Crystal & Case & Method & Remark & C 1s core-level binding energy (CLBE, from the surface's pre-adsorption vacuum level, aligned to one measured peak) [eV] \\
\hline
hydroxylated α-cristobalite SiO$_{2}$(101) (single silanols, 4.9 OH/nm²) & C atom (in C6H16HfN2O; bonded to 3 H and C; one of 2 alike) of the adsorbed product of the step O-Hf(NEtMe)3* + O → O-HfO(NEtMe)2* + NEtMe (earlier: Hf(NEtMe)4 binds at O-H and loses NEtMe as HNEtMe), surface concentration Γ = 0.61 nm⁻² & PBEsol ΔSCF on r²SCAN+rVV10 geometries & its lab check passed, but had no case like this; the product may have lower forms & 290.26 \\